Computed values

Task: estimate the ωB97X-D3(BJ) result for gaseous GeH3SiH3.
Answer: total dipole moment 0.12 D

Q: What does ωB97M-V without VV10//ωB97X-D3(BJ) give for gaseous Hguan (name: N,N'-diisopropyl-N'',N''-dimethylguanidine)?
A: The permanent dipole moment is 2.21 D and the mean static electronic polarizability ⟨α⟩ is 21.0 Å^3.